DFT results

With r2SCAN+U, we obtain for InTiO3 (space group P6_3/mcm, #193) a net magnetic moment μ of 0.00 μ_B/atom. With r2SCAN+rVV10, we obtain for GeNb2O7 (space group C2, #5) a net magnetic moment μ of 0.00 μ_B/atom. Calculations on Ni2ZrO4 (space group Pc, #7) with r2SCAN+U (remark: the magnetic order is undecided) yield a net magnetic moment μ of 0.11 μ_B/atom. Calculations on LuMgFe4Si4 (space group P4/mmm, #123) with DFT (r2SCAN) yield a net magnetic moment μ of 0.90 μ_B/atom.